According to r2SCAN+rVV10, Li3InBr6 (C2/c) has an average Bader volume of Li of 3.9 Å^3, an average Bader volume of In of 14.9 Å^3 and an average Bader volume of Br of 36.4 Å^3.

According to DFT-r2SCAN, Ba$_2$Pd$_6$GaSb (R$\bar{3}$m) has an average Bader volume of Ba of 28.0 Å^3, an average Bader volume of Pd of 23.3 Å^3, an average Bader volume of Ga of 15.4 Å^3 and an average Bader volume of Sb of 23.0 Å^3.

According to r2SCAN+rVV10, C$_{16}$H$_{11}$N$_4$O$_3$Re (P$\bar{1}$) has an average Bader volume of Re of 13.6 Å^3, an average Bader volume of C of 10.7 Å^3, an average Bader volume of O of 19.3 Å^3, an average Bader volume of N of 13.2 Å^3 and an average Bader volume of H of 6.0 Å^3.

At the DFT-r2SCAN level, LiYMo2O8 (P-1) shows an average Bader volume of Li of 3.5 Å^3, an average Bader volume of Y of 11.9 Å^3, an average Bader volume of Mo of 9.8 Å^3 and an average Bader volume of O of 14.9 Å^3.

At the DFT-r2SCAN level, Fe5CoGe6 (P2/m) shows an average Bader volume of Fe of 11.2 Å^3, an average Bader volume of Co of 11.5 Å^3 and an average Bader volume of Ge of 17.7 Å^3.

At the DFT-r2SCAN level, TaMoPt6 (Pmm2) shows an average Bader volume of Ta of 11.7 Å^3, an average Bader volume of Mo of 12.2 Å^3 and an average Bader volume of Pt of 16.5 Å^3.

According to DFT-r2SCAN, Ti6ZnIn3 (P21/m) has an average Bader volume of Ti of 14.5 Å^3, an average Bader volume of Zn of 19.2 Å^3 and an average Bader volume of In of 25.3 Å^3.

According to DFT-r2SCAN, Mg$_8$IrCu$_2$ (C2/m) has an average Bader volume of Mg of 7.4 Å^3, an average Bader volume of Ir of 56.8 Å^3 and an average Bader volume of Cu of 41.7 Å^3.